LDA run on AgCaCoH6 (F-43m) finished: lowest optical phonon at the zone centre (negative if imaginary) = -111.1 cm⁻¹, mean electronic relative permittivity = 6.527, long-wavelength refractive index (mean over directions) = 2.555, birefringence (extraordinary less ordinary index) = 0.000